Simulation summary

MoCu2S4 homobilayer
functional: r2SCAN+rVV10
remark: this method failed a lab check: work of separation
ideal work of separation: 0.27 J m⁻²